Computed values

compound; symmetry; system; theory; remark; maximum zone-center phonon frequency (no LO-TO splitting) [cm^-1]
SnGe5N8; F-43m; biaxially strained by +0.8% in the (001) plane; r²SCAN; without LO-TO splitting; 901
AgPdLu2; P4/mmm; with the lattice vectors of Y2PdAg; PET-OMat-S (machine-learned potential); without LO-TO splitting; 107